Simulation summary

r2SCAN meta-GGA run on Cr2SiB2 in Cmmm finished: net magnetic moment μ = 0.0 μB/atom